First-principles data

Au$_{2}$Ag$_{3}$ intermetallic (#139), indium at the silver position (next to 8 Ag and 4 Au), 1 out of 15; SCAN+rVV10; density of states within about 0.4 eV of the Fermi level: 0.256 states/eV per atom
Au$_{3}$GaAl$_{2}$ intermetallic (#11); r2SCAN+D3(BJ)-ATM; density of states within about 0.4 eV of the Fermi level: 0.253 states/eV per atom
LaPd$_{4}$Sn$_{2}$ intermetallic (#136); WC; density of states within about 0.4 eV of the Fermi level: 0.575 states/eV per atom
fluorite-type PtAl2 (Fm-3m), Hg substituting for Al, 1 in 16; LAK; density of states within about 0.4 eV of the Fermi level: 0.361 states/eV per atom
NbMo4CuAl2 (Pm); vdW-DF3-opt1; density of states within about 0.4 eV of the Fermi level: 0.628 states/eV per atom
Hf3Zn3N (Fd-3m), Pt substituting for Zn (6-fold site), 1 in 12; r2SCAN+D3(BJ); density of states within about 0.4 eV of the Fermi level: 0.530 states/eV per atom
Hf2Ir2Co2InAl (P-4m2), Rh substituting for Co, 1 in 8; BEEF-vdW; density of states within about 0.4 eV of the Fermi level: 0.390 states/eV per atom; spin polarisation near the Fermi level: 39.60 %; net spin moment of the cell: 8.011 μB; largest spin moment on one atom: 1.220 μB
PtAgCu$_{2}$Al$_{6}$ intermetallic (#8); PBEsol; density of states within about 0.4 eV of the Fermi level: 0.272 states/eV per atom
HfTi$_{6}$SiC$_{4}$ (#187), neutral titanium vacancy (site 3 of 3), 48-atom simulation cell; r2SCAN+SOC; density of states within about 0.4 eV of the Fermi level: 0.436 states/eV per atom
Ni8CuSn2Sb (Cm), neutral Sb-on-Cu antisite, 48-atom cell; PBEsol; density of states within about 0.4 eV of the Fermi level: 0.729 states/eV per atom
Sr$_{6}$Mg$_{2}$N (strontium magnesium nitride) (#225), neutral strontium vacancy, 36-atom simulation cell; HSE06; density of states within about 0.4 eV of the Fermi level: 0.773 states/eV per atom
Zr$_{3}$S$_{3}$Se$_{2}$Te (#156), phosphorus at the selenium position (site 2 of 2), 25% P-doped; r2SCAN+D3(BJ); density of states within about 0.4 eV of the Fermi level: 0.212 states/eV per atom
NiAgCu5 (I4mm), neutral Cu vacancy (site 4 of 5), 35-atom cell; r2SCAN; density of states within about 0.4 eV of the Fermi level: 0.542 states/eV per atom
Zr$_{2}$Cu$_{2}$GeSiSb$_{2}$ (#115), neutral zirconium antisite on the germanium site, 32-atom simulation cell; r2SCAN; density of states within about 0.4 eV of the Fermi level: 0.359 states/eV per atom
Au2Ag (Cmcm); HSE06; density of states within about 0.4 eV of the Fermi level: 0.228 states/eV per atom
V$_{3}$Au$_{2}$ intermetallic (#139), neutral vanadium vacancy (8-fold site), 25-atom simulation cell; PBEsol; density of states within about 0.4 eV of the Fermi level: 0.868 states/eV per atom
Nb$_{2}$C (niobium carbide) (#164), gallium at the niobium position, 1 out of 18; PBEsol; density of states within about 0.4 eV of the Fermi level: 0.478 states/eV per atom
TaMo11Ir4 (P1), far pair; rev-vdW-DF2; density of states within about 0.4 eV of the Fermi level: 1.026 states/eV per atom
La$_{6}$GeSe$_{5}$ (#12); SCAN+rVV10; density of states within about 0.4 eV of the Fermi level: 0.477 states/eV per atom
TiTaV$_{2}$Ge$_{2}$ (titanium tantalum vanadium germanide) (#99), scandium at the tantalum position, 1 out of 4; HISS; density of states within about 0.4 eV of the Fermi level: 0.310 states/eV per atom
MoReS$_{3}$Te (#6); r2SCAN; density of states within about 0.4 eV of the Fermi level: 0.409 states/eV per atom
AuCu$_{2}$ intermetallic (#194); HISS; density of states within about 0.4 eV of the Fermi level: 0.221 states/eV per atom
Fe$_{3}$CoPd$_{4}$ intermetallic (#12); PBEsol; density of states within about 0.4 eV of the Fermi level: 0.826 states/eV per atom; spin polarisation near the Fermi level: -60.60 %; largest spin moment on one atom: 2.994 μB
Cu3Au-type VIr$_{3}$, tungsten at the vanadium position, 1 out of 8; OFR2; density of states within about 0.4 eV of the Fermi level: 0.639 states/eV per atom